DFT results

Compound	System	Theory	Remark	Bader charge of Y (ground state) [e]	Bader charge of Y (with the core hole, counting its charge) [e]
(111) facet of Y2O3 in the bixbyite structure, hydroxylated to 3.1 bridging OH per nm²	surface Y atom (bonded to 5 O, and to C of the adsorbate; 1.3 Å below the adsorbate-free surface's top heavy atom) beside the adsorbed product of the step OH* + aniline → NHPh* + H2O, adsorbed at a surface density of 0.52 × 10¹⁴ per cm²	r2SCAN on r2SCAN+rVV10 geometries	the product may have lower forms	2.19	2.50